| Crystal | Space group | System | Functional | Result |
|---|---|---|---|---|
| Cs3AgAl4O8 | P-1 | temperature: 300 | r2SCAN | lattice thermal conductivity along c at 300 K by the Boltzmann equation in r2SCAN 1.50 W/(m K) |
| Nb3W | Pmma | - | r2SCAN | density 11.07 g/cm³; energy above competing phases 11 meV/atom; cohesive energy 6.83 eV/atom; states at Fermi level 1.09 per eV per atom |
| CoPtO2 | R-3m | - | Meep, on r2SCAN | contrast of the mask's dense lines 98.0 %; mask's difference in best focus between two pitches 5.8 nm |
| In3Se4 | R-3m | wavelength: 633, thickness: 10 | r2SCAN | yellowness b* -5; chroma C* 6; share of sunlight that a flat surface absorbs 61 %; transmittance of daylight through a film 10 nm thick 53 %; width of the hyperbolic range of photon energy 0.74 eV; contrast of the reflectance between polarisations at 633 nm 4 points |
| PbSn3O8 | P2/m | (100) face | r2SCAN+rVV10 | surface energy 1.40 J/m2 |
| TiV2 | P-3m1 | - | r2SCAN+rVV10 | volume 14.9 Å³/atom |
| MgZnIn4Ge2N8 | Pm | - | r2SCANh | static dielectric constant 10.6 |
| ZnGaON | R3m | - | r2SCAN | calculated band gap 1.56 eV |